First-principles data

| compound | space group | case | functional | remark | density of states within about 0.4 eV of the Fermi level [states/eV per atom] |
|---|---|---|---|---|---|
| Y4SbBi3 | #13 | neutral vacancy on the Bi sublattice (V_Bi) (site 1 of 3), 32-site supercell | PBEsol | doubtful: the average over energy may be far from the value at the Fermi level itself, and can even change the other way | 0.274 |
| Ti2MoRu | P4/mmm | neutral Ru vacancy, 32-atom cell | WC | - | 0.969 |
| Sr5Bi3O | #69 | Sn incorporated on the Bi sublattice (Sn_Bi) (9-fold site), 1 out of 12 | r²SCAN | - | 0.171 |
| Ta2Nb3CN4 | #187 | - | PBEsol | - | 0.314 |